With r2SCAN+rVV10, we obtain for In adatom on free-standing DV-graphene (adsorption site, 70-atom periodic sheet) a work function (on the atom's side) of 4.21 eV. Calculations on Br adatom overlayer on Mo(321) (periodic surface cell of 1.11 square nanometres) with rev-vdW-DF2 yield a work function (5.4 per nm²) of 4.61 eV, a mean Bader charge per adsorbate (5.4 per nm²) of -0.50 e, a work function (6.3 per nm²) of 4.72 eV, a mean Bader charge per adsorbate (6.3 per nm²) of -0.49 e, a work function (7.2 per nm²) of 4.80 eV and a mean Bader charge per adsorbate (7.2 per nm²) of -0.48 e. With PBEsol on rescaled r2SCAN geometries, we obtain for an unsupported 0.45-nm-thick nanosheet with (100) faces, made of IrAl (Pm-3m, no. 221) (3-layer slab, Al-terminated on both sides) (remark: this method missed its lab check on elements' work functions) a work function of 4.39 eV. With RPBE on rescaled r2SCAN geometries, we obtain for a suspended 0.8 nm diameter [100]-oriented nanowire of tantalum arsenide (TaAs) (I4_1md, no. 109) (Ta5As5 per period, 10 atoms in total) (remark: this method missed its lab check on elements' work functions) a work function of 3.95 eV. With r2SCAN, we obtain for a suspended 1.21 nm diameter [2-1-10]-oriented nanowire of molybdenum phosphide (MoP) (P-6m2, no. 187) (Mo13P13 per period, 26 atoms in total) (remark: this method missed its lab check on elements' work functions; magnetic here, unlike the bulk, perhaps spuriously) a work function of 4.51 eV. Calculations on a pseudomorphic Os film on Al(111) (1 ML thick) with r2SCAN+rVV10 yield a work function of 5.36 eV, a shortest distance from the first layer to substrate Al of 2.51 Å, a magnitude of the top layer's Hirshfeld spin moment per atom of 0.00 μB and a top layer's d-band centre relative to the Fermi level of -1.16 eV. With rev-vdW-DF2, we obtain for CH3* on N/Ti-terminated TiN(100) (periodic surface cell of 1.07 square nanometres) a work function (0.9 per nm²) of 3.66 eV, a mean Bader charge per adsorbate (0.9 per nm²) of -0.53 e, a work function (2.8 per nm²) of 4.38 eV, a mean Bader charge per adsorbate (2.8 per nm²) of -0.49 e, a work function (5.6 per nm²) of 5.01 eV and a mean Bader charge per adsorbate (5.6 per nm²) of -0.45 e. With r2SCAN+rVV10, we obtain for pseudomorphic Au on clean Ti-terminated TiN(111) (3 monolayers) (remark: the slab's magnetism may be an artefact) a work function of 5.17 eV, a shortest distance from the first layer to substrate Ti of 2.76 Å, a Bader charge per atom of the first layer of -0.58 e, a magnitude of the top layer's Hirshfeld spin moment per atom of 0.00 μB and a top layer's d-band centre relative to the Fermi level of -3.50 eV. With RPBE on rescaled r2SCAN geometries, we obtain for a free-standing 1.17 nm thick (010) film of NiSi (Pnma) (7 atomic layers) (remark: this method missed its lab check on elements' work functions) a work function of 4.63 eV. Calculations on initially bare Al(110), after adsorbing 4.4 H per nm² (0.90 nm² cell) with r2SCAN+rVV10 (remark: a rebuilt layer, which a real surface needn't reach; this method missed its lab check on level shifts) yield a work function of 4.58 eV and a change in work function from the unmodified surface of 0.40 eV. Calculations on W adatom on a free-standing 1H-TaS2 monolayer with a V_S2 column vacancy (top and bottom S of the same column missing) (adsorption site, 46-atom periodic sheet) with rev-vdW-DF2 yield a work function (on the atom's side) of 5.72 eV. Calculations on pseudomorphic Ta on Os(0001) (1 monolayer) with r2SCAN+rVV10 yield a work function of 5.48 eV, a shortest distance from the first layer to substrate Os of 2.84 Å, a Bader charge per atom of the first layer of 0.35 e, a magnitude of the top layer's Hirshfeld spin moment per atom of 0.00 μB and a top layer's d-band centre relative to the Fermi level of 0.99 eV. Calculations on a layer of adsorbed CH3 on aluminum-terminated RuAl (100) (periodic surface cell of 1.07 square nanometres) with rev-vdW-DF2 yield a work function (6.5 per nm²) of 5.05 eV, a mean Bader charge per adsorbate (6.5 per nm²) of -0.74 e, a work function (7.4 per nm²) of 5.18 eV, a mean Bader charge per adsorbate (7.4 per nm²) of -0.73 e, a work function (8.4 per nm²) of 5.28 eV and a mean Bader charge per adsorbate (8.4 per nm²) of -0.71 e. With PBEsol on rescaled r2SCAN geometries, we obtain for an unsupported 0.37-nm-thick nanosheet with (101) faces, made of dimolybdenum nitride (Mo2N) (I4_1/amd, no. 141) (6 atomic layers, Mo termination on both faces, as-cut d_12 = 0.94 Å to the mixed Mo/N subsurface layer) (remark: this method missed its lab check on elements' work functions) a work function of 3.91 eV. With r2SCAN on rescaled PBEsol geometries, we obtain for an unsupported 1.18-nm-thick nanosheet with (100) faces, made of platinum (Pt) (Fm-3m, no. 225) (number of atomic layers N = 6) (remark: this method missed its lab check on elements' work functions) a work function of 5.74 eV. With RPBE on rescaled r2SCAN geometries, we obtain for an unsupported 2.32-nm-thick nanosheet with (100) faces, made of copper (Cu) (Fm-3m, no. 225) (number of atomic layers N = 13) (remark: this method missed its lab check on elements' work functions) a work function of 4.31 eV.